Calculated properties

Formula, Space group, System, Theory, Remark, Result
first transition state in the aqueous cleavage of the Si-Si bond of Si(OH)F2-SiH3 (a cluster model of silicon) by F⁻, -, "3 further explicit waters, etchant at 1 mol/L, associative path; at this point: Si-F forms", ωB97M-V/SMD//B3LYP-D4, -, Si-Si Wiberg bond order (bond to the leaving group) 0.91; intrinsic atomic orbital charge on the central Si 1.62 e; intrinsic atomic orbital charge on the leaving Si 0.32 e; Si-F Wiberg bond order (forming bond) 0.16
Mg2Ga, P-62c, r2SCAN structure, HSE06 + Boltzmann transport with a constant mean free path, not checked against measurements, "transverse orbital magnetoresistance Δρ/ρ (averaged over three axes, with field times mean free path at 100 T nm) 6.0 %; transverse orbital magnetoresistance Δρ/ρ (averaged over three axes, with field times mean free path at 1000 T nm) 110 %; longitudinal orbital magnetoresistance Δρ/ρ (averaged over three axes, with field times mean free path at 100 T nm) 2.4 %; longitudinal orbital magnetoresistance Δρ/ρ (averaged over three axes, with field times mean free path at 1000 T nm) 27 %"
hexagonal ruthenium metal, P63/mmc, "random distribution of interstitial boron, defect-to-lattice-site ratio 12.0:100", DFT (PBEsol), -, typical distance from B to the nearest B 2.93 Å; typical distance from B to the nearest Ru 2.02 Å; typical distance from Ru to the nearest Ru 2.58 Å
interstitial O in amorphous Ga2O3, -, "at a site where it rests at charge 0 as a peroxide ion, with O bonded to Ga at 1.95 Å, Ga at 2.10 Å, and O bonded to Ga at 1.93 Å, Ga at 2.01 Å, Fermi level at the conduction band minimum, against ½O2", DD-PBE0, "a learned potential made the glass; not checked against measurements, and a related check on crystals missed; one site in one model", formation energy (charge 0) 0.87 eV; formation energy (charge -2) -3.41 eV